DFT results

| Compound | Space group | System | Method | Remark | Result |
|---|---|---|---|---|---|
| Li4Cu2AgAl(11-20) | #166 | d_slab = 8.5 Å | PBEsol | - | surface energy 0.61 J/m² |
| beta-BaZn2As2 | I4/mmm | (101) surface, 7.8 Å film | r2SCAN+D3(BJ) | doubtful: it includes the strain energy of another functional's geometry | surface energy 0.80 J/m² |
| KTlTiF6 | #156 | - | PBE | - | static permittivity 20.4 |
| NiPO3 | #12 | neutral hydrogen interstitial (H_i), simulation box of 30 atoms | rev-vdW-DF2 | not the ground state | net spin moment of the cell 11 μB; largest spin moment on one atom 1.511 μB |
| In2AlGaP2As2 | #42 | lead substituting for aluminum (Pb_Al), 1 out of 4 | AM05 | doubtful: it includes the strain energy of another functional's geometry | substitution energy 1.79 eV |
| Fe2SbAsS2 | Pc | - | LDA | doubtful | hole mass (harmonic mean over directions) 1.000 m_e |
| InGaAs2(11-20) | #156 | d_slab = 8.4 Å | PBE | - | surface energy 0.38 J/m² |
| WMo3N4 | P-3m1 | Ta substituting for W, 1 in 4 | PBE | - | density of states within about 0.4 eV of the Fermi level 0.400 states/eV per atom |
| rutile GeO2(001) | #136 | d_slab = 5.8 Å | revTPSS | - | ionization potential 8.19 eV |
| orthorhombic SnS(010) | #62 | d_slab = 4.0 Å | optB86b-vdW | doubtful: it includes the strain energy of another functional's geometry | surface energy 0.44 J/m² |
| CsVAs2Te7(100) | #5 | d_slab = 15.9 Å | PBE | - | mean distance to the nearest neighbour 2.729 Å; distance between the film's outermost nuclei 14.14 Å; shortest distance between two atoms 2.517 Å |
| alpha-BiFeO3 | - | neutral iron on the bismuth site (Fe_Bi), simulation box of 30 atoms | PBE | - | mean outward shift of the defect site's first shell of neighbours -0.189 Å; largest shift of a host atom 0.309 Å |
| CO2 | Ima2 | P substituting for O (site 2 of 3), 6.25% P | HSE06@PBE | - | calculated gap between filled and empty levels 2.625 eV; net spin moment of the cell 1 μB; largest spin moment on one atom 0.355 μB |
| HfZrS2O2 | #65 | - | TPSS | doubtful: it includes the strain energy of another functional's geometry | energy of formation -2.40 eV per atom |
| Mg3ZnS3Te | #38 | - | LDA | - | mean electron mass 0.20 electron masses |
| Sb4Se3Te3 | #12 | - | SevenNet-0 (machine-learned potential) | - | lowest optical phonon at the zone centre (negative if imaginary) -40.73 cm⁻¹ |